Calculations on InLiO₂ (I4₁/amd) with PBE, of the electrons alone yield a refractive index of 2.114 and a birefringence magnitude of 0.006.
With PBEsol, of the electrons alone, at long wavelengths, we obtain for KOCN (Amm2) a refractive index of 1.446 and a birefringence magnitude of 0.216.